Simulation summary

[HSE06 ΔSCF on r2SCAN+rVV10 geometries] α-cristobalite SiO₂(101) with 4.9 Q³ silanols/nm², C atom (in C4H13MoN2; bonded to 3 H and N; 2.5 Å above the adsorbate-free surface's top heavy atom; one of 2 alike) of the adsorbed product of the step O-Mo(NMe2)3* → O-MoH(NMe2)2* + MeN=CH2 (earlier: Mo(NMe2)4 binds at O-H and loses NMe2 as HNMe2), coverage 0.61 per nm² (remark: its lab check passed, but had no case like this; not fully relaxed in its magnetic state; the product may have lower forms): EB(C 1s) (adsorbate-free surface E_vac = 0, calibrated to one experimental line) = 291.54 eV